First-principles data

r2SCAN on r2SCAN+rVV10 geometries predicts that a B atom (bonded to 3 Cl, and to O of the surface) of intact adsorbed BCl3 on α-quartz SiO2(10-10) with 7.6 vicinal silanols per nm² (coverage 0.76 per nm²) has an initial-state Bader charge of B (no core hole) of 2.13 e, a final-state Bader charge of B, including the core-hole charge of 0.88 e and a Bader electrons gained by the adsorbate upon core-hole creation (overestimates the charge transfer) of 0.36.